- α-cristobalite SiO2(101) surface with 4.9 single silanol groups/nm², reaction O-H* + SiMeCl3 → O-SiMeCl2* + HCl (first ligand exchange), 1.63 nm² supercell: RPBE//r2SCAN+rVV10 (remark: r2SCAN+rVV10 missed its lab check on barriers) highest minimum-to-saddle barrier 1.15 eV, reverse activation energy (largest rise from a minimum to a saddle point) 1.46 eV
- Ge(001)-2x1:Cl, reaction SiH2Cl2(g) + Cl* → H* + SiHCl3(g) (exchange with a surface group; the two bonds swap partners) at a surface Ge atom, 2.56 nm² surface cell: HSE06-D3(BJ)//r2SCAN+rVV10 (remark: not checked against measurements) surface reaction barrier from the adsorbed reactant, E_act 1.31 eV, ETS − E(separated reactants) 0.99 eV, activation energy of the reverse reaction starting from the adsorbed products 1.50 eV, overall energy barrier including desorption (largest rise from any state to a later one) 1.31 eV